crystal, space group, theory, result
Ca3YNi8, R3m, r²SCAN, local magnetic moment on Y -0.03 μ_B
CaCrP4O12, C2/c, r2SCAN+U, local magnetic moment on Cr 3.13 μ_B
AgNi3O2F6, P-3m1, r2SCAN+U, local magnetic moment on Ag -0.33 μ_B; local magnetic moment on Ni 1.26 μ_B; local magnetic moment on O -0.33 μ_B
Na2MnCrSe4 (sodium manganese chromium selenide), P2/m, r²SCAN, local magnetic moment on Mn 4.01 μ_B; local magnetic moment on Cr 2.95 μ_B
CsNiAsF6, C2, r2SCAN+U, local magnetic moment on Ni 1.73 μ_B
GdWB4 (gadolinium tungsten boride), Pbam, r²SCAN, local magnetic moment on Gd 6.96 μ_B
La-Ni-Rh-Pt compound La3Ni6Rh2Pt, R-3m, r²SCAN, local magnetic moment on Ni 0.35 μ_B; local magnetic moment on Rh 0.46 μ_B
AgNi2Cl6, P-31m, r2SCAN+U, local magnetic moment on Ag -0.28 μ_B; local magnetic moment on Ni 1.61 μ_B